With TASK, we obtain for near-interface V_O in a SiO2/Si3N4 stack (2.6 Å from interface 2 in a-SiO2, coordinated by 2 Si) (remark: one site in one model; one charge is only metastable; the same calculation in HSE06 missed its lab check) a trap energy ET − EV for the +1/0 transition, with respect to the a-Si3N4 valence band of -0.27 eV.
Calculations on gaseous Rh(allyl)3⁻ (doublet, rearranged, anion of: tris(allyl)rhodium) with ωB97X-D3(BJ) yield a minimum Rh-C distance of 2.102 Å.
With r2SCAN, we obtain for an O atom (bonded to 1 In, 1 Ga and 1 Zn; to 1 In, 1 Ga and 2 Zn without the defect; 2.86 Å from the defect) at interstitial H (charge +1; as a hydroxyl; nearest metals In at 2.6 Å, Ga at 2.7 Å, Zn at 2.7 Å, Zn at 2.8 Å and Ga at 3.0 Å) in amorphous InGaZnO4 (remark: not checked against measurements; a learned potential made the glass; without the cell's charged background, about 0.2 eV higher per unit of positive charge; with the core hole its sign may differ) an initial-state chemical shift of the O 1s binding energy from its mean in the defect-free film of 0.35 eV and a defect-induced initial-state shift in the O 1s binding energy of the same atom of -0.55 eV.
Calculations on a freestanding 1.23-nm-diameter nanowire oriented along the [100] direction of Ir (#225) (32 atoms/cell, 300 K, I ∥ wire axis) with PBEsol on rescaled r2SCAN geometries (remark: not checked against measurements) yield a ballistic conductance at E − EF = -0.2 eV of 18.6 G₀, a ballistic conductance at E − EF = -0.1 eV of 17.4 G₀, a ballistic conductance at E − EF = +0.1 eV of 16.3 G₀ and a ballistic conductance at E − EF = +0.2 eV of 16.0 G₀.
With HSE06 ΔSCF on r2SCAN geometries, we obtain for a F interstitial neighboring a B-on-C substitution (F_i–B_C) in 4H-SiC (#186) (4H polytype, charge 0, on the C site with 4 Si at 1.89 Å, atom: B with 1 F at 1.48 Å and 3 Si at 1.90 to 1.92 Å, part of the defect) (remark: such values missed their lab check, which had only other elements) a ΔEB(B 1s) relative to B_Si (q = -1) of -1.74 eV.
Calculations on Ti_W+V_S defect complex in free-standing 2H-WS2 single layer with rev-vdW-DF2 (remark: such values missed their lab check) yield a (0/-1) acceptor level above the valence band of 0.67 eV, a (0/-1) acceptor level below the conduction band of 1.19 eV, a (0/-1) charge transition level relative to the vacuum level of -5.26 eV, a (-1/-2) double acceptor level above the valence band of 1.68 eV, a (-1/-2) double acceptor level below the conduction band of 0.18 eV and a (-1/-2) charge transition level relative to the vacuum level of -4.25 eV.
With r2SCAN+rVV10, we obtain for a metal-ferroelectric-metal stack of (001)-oriented P4mm KNbO3 and Ag(001) electrodes at zero bias (17 cation planes thick, ending in KO, fcc Ag strained to fit the film, abrupt single-domain model) (remark: not checked against measurements) an out-of-plane strain at the film center relative to bulk with the same in-plane lattice parameters of -1.3 % and a mean out-of-plane polar shift between the cation and anion sublattices in the bulk of 0.14 Å.
With r2SCAN+rVV10, we obtain for wurtzite Al0.67Sc0.33N alloyed with La at 8.33% of the cation sites (film orientation (0001), -1% biaxial strain, single quasi-random Al28Sc16La4N48 supercell, lowest unconstrained path located for switching 48 formula units) (remark: not checked against measurements) a polarization switching barrier of 61.5 meV per formula unit.
With r2SCAN, we obtain for O trapped at a vacancy of Al in Mo3Al (Pm-3n) (O next to 4 Mo) a Bader charge on O of -1.14 e and an O Bader volume of 9.5 Å³.
With r2SCAN + defect scattering theory, we obtain for interstitial P in TaSi2 (P6222) (remark: not checked against measurements) a Δρ0,avg/c in the dilute limit of 60.2 μΩ cm per at.%, a residual resistivity increase per at.% of defects along [100], dilute limit of 73.0 μΩ cm per at.% and a dilute-limit defect resistivity per at.% for current along c of 34.7 μΩ cm per at.%.
Calculations on gaseous Ru(CO)(N2)⁺ (quartet, cation of: carbonyl(dinitrogen)ruthenium) with ωB97X-D3(BJ) yield a zero-point energy of 0.431 eV, a lowest harmonic frequency of 78 cm⁻¹ and a highest ν_harm of 2494 cm⁻¹.
With r2SCAN+rVV10, we obtain for an isolated Cu adatom on 2 ML of pseudomorphic Ru on Rh(111) (remark: not checked against measurements; the slab's magnetism may be an artefact; the added element's arrangement is assumed) a ΔE_hop, easy direction of 0.114 eV.
With LAK + Boltzmann transport with a constant mean free path, we obtain for CaHgSn (#186) (DFT-r2SCAN optimised crystal structure) (remark: not checked against measurements) a relative resistivity change in a transverse magnetic field (orbital effect, averaged over three axes, B times mean free path of 100 T nm) of 5.3 %, a relative resistivity change in a transverse magnetic field (orbital effect, averaged over three axes, B times mean free path of 1000 T nm) of 170 %, a longitudinal orbital MR (three-axis average, field × mean free path = 100 T nm) of 1.8 % and a longitudinal orbital MR (three-axis average, field × mean free path = 1000 T nm) of 16 %.
Calculations on monoclinic (P21/c) ZrO2 with Si on 3.12% of the cation sites (stress-free, one quasi-random Zr31SiO64 cell) with HSE06 on r2SCAN+rVV10 geometries (remark: not checked against measurements) yield an energy above the polar orthorhombic phase (Pca2_1) of -61.8 meV per formula unit.
Calculations on the reaction Ga* + F* + SiH4(g) → GaH* + SiH3F(g) at a top Ga atom (originally bonded to 3 F and 2 O) on fluorinated β-Ga2O3(010), with 11.6 F per nm² (1.37 nm² cell) with rev-vdW-DF2//r2SCAN+rVV10 (remark: not checked against measurements; a state may be metastable; the surface is metastable, as it has a lower form) yield a ΔE_rxn for the ligand-uptake step of -0.50 eV.
With HSE06//r2SCAN+rVV10, we obtain for the removal of one surface atom as H2O(g) on fluorinated ZrO2(-111) (monoclinic, rearranged, with F) + 6.0 adsorbed HF per nm² (1.33 nm² surface cell) (remark: not checked against measurements; a rebuilt layer, which a real surface needn't reach; an upper bound) a ΔE_rem (minimum over sites found, any ligands supplied by the surface) of 1.35 eV.
Calculations on zinc- and zirconium-codoped wurtzite AlN, with 8.33% and 8.33% of cation sites occupied, respectively ((0001)-oriented film at -2% biaxial strain, single Al40Zn4Zr4N48 special quasirandom structure, monodomain) with r2SCAN+rVV10 (remark: not checked against measurements) yield a C11 of 388 GPa, a C12 of 169 GPa, a C13 of 122 GPa, a C33 of 375 GPa and a C44 of 94 GPa.
With HSE06-D3//r2SCAN+rVV10, we obtain for Al(NMe2)3 adsorbed on α-quartz SiO2(0001) with 9.7 geminal silanols per nm² (coverage 0.70 per nm², reacted: AlC6H20N3 (with H2 from the surface, on O)) (remark: the same calculation in r2SCAN+rVV10 missed its lab check; counts from the monomer, though the vapour can be largely dimers; other products may be lower) a reactive adsorption energy from the gas (negative if exothermic) of -2.45 eV.
With CCSD(T)//ωB97X-D3(BJ), we obtain for gaseous RuO2F2 (name: difluorodioxoruthenium) (remark: not checked against measurements) a vertical ionization potential of 11.06 eV, an adiabatic ionisation potential (AIP) of 10.89 eV, a VEA of 2.61 eV and an adiabatic electron affinity of 3.28 eV.
With PBEsol + non-self-consistent spin-orbit coupling on rescaled r2SCAN geometries, we obtain for a free-standing 0.69 nm thick (11-20) film of Os (P63/mmc) (5 atomic layers, 300 K, current along [1-100]) (remark: not checked against measurements) a ballistic electrical conductance per unit width with a rigid -0.2 eV shift of the Fermi level of 5.00 G₀/nm, a ballistic electrical conductance per unit width with a rigid -0.1 eV shift of the Fermi level of 5.71 G₀/nm, a ballistic electrical conductance per unit width with a rigid +0.1 eV shift of the Fermi level of 6.14 G₀/nm and a ballistic electrical conductance per unit width with a rigid +0.2 eV shift of the Fermi level of 5.84 G₀/nm.
With r2SCAN+rVV10, we obtain for polar orthorhombic (Pca21) HfO2 with Er on 12.5% of the cation sites and compensating vacancies on 3.12% of the O sites (stress-free, one quasi-random Hf28Er4O62 cell, uniform polarization reversal with oxygen crossing the cation planes, through Pbcm) (remark: this method missed its lab check; real films switch at far lower fields) an intrinsic Ec from the steepest slope of the path (forward) of 23.1 MV/cm and a homogeneous-switching coercive field from the path's steepest slope, backward of 29.9 MV/cm.
With transition-state theory on r2SCAN+rVV10, we obtain for MoO2Cl2 adsorbed on a full inhibitor layer of 3-hexyne (bound by hexyne → C6H9* + ½ H2; 2.8 per nm²), less one molecule per cell, on pristine TiN(100) (1.78 nm² supercell, gas pressure 10 Pa) (remark: not checked against measurements; its electronic state is in doubt; with estimated vibrations) a base-10 logarithm of the equilibrium fractional coverage of the intact adsorbate at 400 °C, without reactions of 0.0.
With LAK on r2SCAN geometries, we obtain for an O atom (bonded to 1 Ga and 3 Zn; 3.94 Å from the defect) at interstitial H (charge -1; as a hydroxyl; nearest metals Zn at 2.4 Å, Zn at 2.4 Å, Zn at 2.6 Å, Zn at 2.7 Å and In at 2.7 Å) in amorphous phase of In-Ga-Zn-O with 1:3:6 cation stoichiometry (remark: such values missed their lab check; a learned potential made the glass; it may ionize in a larger cell; metals trap two of the electrons, and in HSE06 such forms are almost never as stable as charge +1) a ¹⁷O quadrupolar coupling constant C_Q of 2.83 MHz.
Calculations on the formation of W(OH)Cl4I from WOCl4 and HI via gas-phase addition with PW6B95-D3(BJ)//ωB97X-D3(BJ) (remark: not checked against measurements) yield an activation enthalpy at 298 K relative to the separated reactants on the singlet surface of 88.5 kJ/mol.
With r2SCAN, we obtain for w-AlN:Sc with Sc at 50% of cation sites, located in every other (0001) cation plane (fully relaxed Al24Sc24N48 supercell) (remark: the same calculation in r2SCAN+rVV10 missed its lab check) an ε∞ perpendicular to c of 5.43 and an electronic dielectric constant along [0001] of 5.37.
With DD-RSH-CAM, we obtain for Te on Ge's site in GeSi3 (P-4m2) (an ordered alloy) a minimum Te–Si interatomic distance in charge state 0 of 2.60 Å and an off-centre displacement of the Te atom at charge 0 of 0.18 Å.
Calculations on MoCl5 adsorbed on a full inhibitor layer of aniline (bound by aniline → C6H6N* + ½ H2; 2.6 per nm²), less one molecule per cell, on bare Mo(110) slab (1.54 nm² supercell, gas pressure 10 Pa) with transition-state theory on r2SCAN+rVV10 (remark: not checked against measurements; with estimated vibrations) yield a base-10 logarithm of the equilibrium fractional coverage of the intact adsorbate at 400 °C, without reactions of 0.0.
With harmonic transition-state theory on rev-vdW-DF2, we obtain for the reaction SiIOH* → SiOH* + I* on Si-terminated tetragonal WSi2(112) (remark: this method missed its lab check on barriers) a base-10 logarithm of the forward reaction rate constant in s⁻¹ at 200 °C of 11.6, a base-10 logarithm of the forward reaction rate constant in s⁻¹ at 300 °C of 11.7 and a base-10 logarithm of the forward reaction rate constant in s⁻¹ at 400 °C of 11.8.
With r2SCAN+rVV10, we obtain for one triplet O2 molecule in Si4O5N2 glass (at one cell's bottleneck, in a ring of 6 Si, 1 N and 5 O atoms, centred 2.01 Å from the nearest atom of the undisturbed glass, closest contact O to O 2.48 Å, at the transition state) (remark: a learned potential made the glass; the search can miss sites where the gas takes an electron or reacts) a highest harmonic frequency of the guest (host atoms fixed) of 1590 cm⁻¹, an ω_harm of the guest (2nd highest mode, fixed host) of 310 cm⁻¹, a harmonic vibrational frequency of the guest's 3rd highest mode with the glass atoms frozen of 290 cm⁻¹, a 4th highest guest harmonic frequency in the frozen-host approximation of 240 cm⁻¹ and a 5th highest guest harmonic frequency in the frozen-host approximation of 190 cm⁻¹.
With r2SCAN-D4//ωB97X-D3(BJ), we obtain for the production of NH2⁻ plus RhCl2 by dissociative attachment of a free electron to vapor-phase RhCl2(NH2) (remark: not checked against measurements; a ground state's spin is unsure) a thermochemical threshold at 0 K of 1.78 eV.
With PBE0-D3(BJ)//ωB97X-D3(BJ), we obtain for gas-phase TeI3 fragmenting into TeI2 and atomic iodine (remark: not checked against measurements) a bond dissociation energy at 0 K of 0.81 eV.
With rev-vdW-DF2, we obtain for *SiBr3 → *SiBr2 + *Br on Mo3Si(110) (Si-terminated) (remark: this method missed its lab check) an ETS − EIS, with the adsorbed reactant as initial state of 0.19 eV.